DFT results

## RuCu$_2$Al$_7$ (001) (P4/mnc, No. 128)
r2SCAN meta-GGA results
surface formation energy: 1.59 J m-2

## Cs2Te3 (Cmc21), (221) surface
r2SCAN meta-GGA results
surface formation energy: 0.16 J m-2

## C$_2$F$_6$ (111) (C2/m, No. 12)
r2SCAN+rVV10 results
surface formation energy: 0.11 J m-2

## Ti$_5$ON$_4$ (001) (I4/m, No. 87)
r2SCAN meta-GGA results
surface formation energy: 1.39 J m-2